Task: estimate the DFT (r2SCAN) result for Ga3SbS4 (I4/mmm) (-1.5% isotropic strain within the (001) plane).
Answer: strain normal to the (001) plane 1.210 %

Q: What does DFT (PBEsol) give for HfO2 (P42/nmc) (-0.5% biaxial strain in the (001) plane)?
A: The strain normal to the (001) plane is 0.231 %.

Q: What does DFT (PBE) give for iron dichloride (FeCl2) (P4_2/mnm) (-1.6% isotropic strain within the (001) plane) (remark: not the ground state)?
A: The strain normal to the (001) plane is 1.454 %.

Q: What does DFT (LDA) give for alpha-tungstia (P4/nmm) (+0.8% isotropic strain within the (001) plane)?
A: The strain normal to the (001) plane is -0.561 %.

Task: estimate the DFT (PBE) result for TaNbSe8 (P422) (-0.75% biaxial strain in the (001) plane).
Answer: strain normal to the (001) plane 0.155 %

Q: What does DFT (PBEsol) give for Ge2SiN4 (I-42d) (+2% isotropic strain within the (001) plane)?
A: The strain normal to the (001) plane is -2.151 %.

Task: estimate the DFT (PBE) result for CuAu-type InGaAs2 (-1.5% isotropic strain within the (001) plane).
Answer: strain normal to the (001) plane 1.409 %

Q: What does DFT (PBE) give for hollandite-type KIr4O8 (I4/m) (-3% isotropic strain within the (001) plane)?
A: The strain normal to the (001) plane is 1.162 %.

Task: estimate the DFT (PBEsol) result for CoNiSi4 (P4/mmm) (+1% isotropic strain within the (001) plane).
Answer: strain normal to the (001) plane -1.177 %

Q: What does DFT (r2SCAN) give for V5B2Si (I4/mcm) (-2% biaxial strain in the (001) plane)?
A: The strain normal to the (001) plane is 1.166 %.

Task: estimate the DFT (PBE) result for Cu2AlGaS4 (I-4) (-2% isotropic strain within the (001) plane).
Answer: strain normal to the (001) plane 2.309 %

Task: estimate the DFT (PBEsol) result for NaSb (P4/mmm) (+1% isotropic strain within the (001) plane).
Answer: strain normal to the (001) plane -0.374 %